Computed values

| formula | system | functional | remark | initial-state ΔBE(Ga 1s) vs. the Ga mean in the defect-free film [eV] | initial-state Ga 1s core-level binding energy shift relative to the same atom in the defect-free structure [eV] |
|---|---|---|---|---|---|
| a-InGaZnO4 (cooling rate 270 K/ps) | Ga atom (neighbours O at 1.80, 1.81 and 1.84 Å; H at 1.70 Å; nearest metal Zn at 3.02 Å; 1.7 Å from the defect) at an O vacancy holding one H (charge -1; as H on metal; the missing O was bonded to 1 In, 1 Ga and 2 Zn; nearest metals Ga at 1.9 Å, Zn at 2.1 Å, In at 2.3 Å, Ga at 2.4 Å and Zn at 2.5 Å) | DFT (r2SCAN) | not checked against measurements; a learned potential made the glass; metals trap two of the electrons, and in HSE06 such forms are almost never as stable as charge +1; without the cell's charged background, about 0.2 eV higher per unit of positive charge; with the core hole its sign may differ | 0.15 | 0.49 |
| amorphous In-Ga oxide (In:Ga = 1:1) | Ga atom (bonded to 5 O; 3.86 Å from the defect) at an O vacancy (charge +2; the missing O was bonded to 4 In; nearest metals In at 2.1 Å, In at 2.2 Å, In at 2.5 Å, In at 2.7 Å and Ga at 3.7 Å) | DFT (r2SCAN) | not checked against measurements; a learned potential made the glass; without the cell's charged background, about 0.2 eV higher per unit of positive charge; with the core hole its sign may differ | -0.12 | -0.06 |
| amorphous mixed oxide of indium, gallium and zinc in the atomic proportions 2:1:3 | Ga atom (bonded to 4 O; 3.40 Å from the defect) at interstitial H (charge -1; as H on metal; nearest metals Ga at 1.7 Å, Zn at 2.0 Å, Zn at 2.4 Å, Zn at 2.8 Å and Zn at 3.2 Å) | DFT (r2SCAN) | not checked against measurements; a learned potential made the glass; usually not the lowest form at this charge; without the cell's charged background, about 0.2 eV higher per unit of positive charge; with the core hole its sign may differ | 0.00 | -0.15 |
| amorphous Ga2O3 | Ga atom (bonded to 5 O; 3.06 Å from the defect) at interstitial H (charge +1; as a hydroxyl; nearest metals Ga at 2.5 Å, Ga at 2.7 Å, Ga at 2.8 Å, Ga at 2.8 Å and Ga at 2.8 Å) | DFT (r2SCAN) | not checked against measurements; a learned potential made the glass; without the cell's charged background, about 0.2 eV higher per unit of positive charge; with the core hole its sign may differ | 0.04 | 0.17 |
| amorphous mixed oxide of indium, gallium and zinc in the atomic proportions 1:3:2 | Ga atom (neighbours O at 1.85, 1.88 and 1.89 Å; H at 1.58 Å; nearest metal Zn at 2.91 Å; 1.58 Å from the defect) at interstitial H (charge -1; as H on metal; nearest metals Ga at 1.6 Å, Ga at 2.5 Å, Zn at 2.8 Å, Zn at 2.9 Å and Zn at 3.4 Å) | DFT (r2SCAN) | not checked against measurements; a learned potential made the glass; usually not the lowest form at this charge; includes a lasting rearrangement of the glass; without the cell's charged background, about 0.2 eV higher per unit of positive charge; with the core hole its sign may differ | -0.36 | -0.58 |
| amorphous mixed oxide of indium, gallium and zinc in the atomic proportions 1:2:1 | Ga atom (bonded to 5 O; 2.98 Å from the defect) at interstitial H (charge -1; as a hydroxyl; nearest metals Zn at 2.3 Å, Ga at 2.4 Å, Zn at 2.9 Å, In at 2.9 Å and Ga at 3.0 Å) | DFT (r2SCAN) | not checked against measurements; a learned potential made the glass; metals trap two of the electrons, and in HSE06 such forms are almost never as stable as charge +1; includes a lasting rearrangement of the glass; without the cell's charged background, about 0.2 eV higher per unit of positive charge; with the core hole its sign may differ | -0.14 | -0.20 |
| amorphous mixed oxide of indium, gallium and zinc in the atomic proportions 2:1:2 | Ga atom (bonded to 5 O; 3.55 Å from the defect) at interstitial H (charge -1; as H on metal; nearest metals In at 1.8 Å, In at 2.0 Å, In at 3.0 Å, Ga at 3.0 Å and Zn at 3.2 Å) | DFT (r2SCAN) | not checked against measurements; a learned potential made the glass; usually not the lowest form at this charge; without the cell's charged background, about 0.2 eV higher per unit of positive charge; with the core hole its sign may differ | 0.12 | -0.09 |